Simulation summary

single adatom of Ru on Cu(100) with one quarter of its top-layer sites taken by Ge by transition-state theory on RPBE with r2SCAN+rVV10's prefactor (remark: not checked against measurements; the adatom is metastable, as it's lower once it enters or rearranges the surface; functionals disagree on its spin; the added element's arrangement is assumed; the prefactor is assumed, and may be tenfold off) -> rate per path of exchange with a surface atom (25 °C) 1.5e+10 s⁻¹, rate per path of exchange with a surface atom (100 °C) 4.7e+10 s⁻¹, rate per path of exchange with a surface atom (250 °C) 1.7e+11 s⁻¹
gas-phase dissociation SiMe3(OtBu) → SiMe2(OtBu) + CH3 by PBE0-D3(BJ)//ωB97X-D3(BJ) (remark: not checked against measurements) -> bond dissociation energy at 0 K 3.79 eV
Mg in place of Al at the 180° domain wall on (10-10) in wurtzite AlN, the zigzag inversion boundary IDB*, at +2% biaxial strain across the polar axis, charge -1, one defect per 93 Å² of wall, wall moving held flat by HSE06 on r2SCAN+rVV10 geometries (remark: not checked against measurements; uncorrected for its images' field, which can attract the wall) -> barrier for the wall to step through the defect (easier direction) 2.376 eV, barrier for the wall to step through the defect (harder direction) 2.583 eV, highest overall climb for the wall to pass the defect (easier direction) 2.617 eV, highest overall climb for the wall to pass the defect (harder direction) 2.642 eV
bare Si(100) slab with p(2×2) dimer buckling, C atom (in C9H24HfN3; bonded to 2 H, N and C; one of 3 alike) of the adsorbed product of the step Hf(NEtMe)4 → Hf(NEtMe)3* + NEtMe*, θ = 0.85 nm⁻² by PBEsol ΔSCF on r2SCAN+rVV10 geometries (remark: not checked against measurements; the product may have lower forms) -> core-level C 1s binding-energy shift (relative to C bonded to 2 H, N and C in gaseous Hf(NEtMe)4) 0.04 eV